Simulation summary

Within WC, K2Li2SSe (space group P4mm) is found to have a me* of 0.29 mₑ. CsLiZnSe2 (space group I-4m2) was studied in HLE17, where its me* equals 0.28 mₑ. Mg3HgTe4 (space group Pm) was studied in TM, where its me* equals 0.15 mₑ. Within LDA, Ba2AuInO4 (space group P4/mmm) is found to have a me* of 0.27 mₑ. Within WC, RbAuS2 (space group P4/mbm) is found to have a me* of 0.65 mₑ. Within PBEsol, CaLiP (space group P63/mmc) is found to have a me* of 0.49 mₑ. SrCoO6Cl (space group P312) was studied in PBEsol (remark: doubtful), where its me* equals 1.82 mₑ. RbKPdH2 (space group I4mm) was studied in PBEsol, where its me* equals 0.31 mₑ.